Crystal, Symmetry, Method, Remark, Average distance from the W site to its 14 nearest neighbors [angstrom]
TiWRu3Al3, Pmm2, DFT-r2SCAN, doubtful: a label or description may not fit the structure that was computed, 2.877